According to WC, the (101) surface of Zr4NiAg (P4/mcc) (6.2 Å film) has a work function of 3.00 eV. According to GGA-PBEsol, a (1 0 0) slab of tetragonal TaGa2Al (I4/mmm) (11.4-Å-thick slab) has a work function of 4.33 eV. According to HSE, a (11-20) slab of hexagonal InSnSb (P6_3mc) (8.5-Å-thick slab) has a work function of 4.11 eV. According to HSE06+D3(BJ), a freestanding sheet of monoclinic NbW2Mo2S10 (Cm) (2 layers thick) has a work function of 6.10 eV.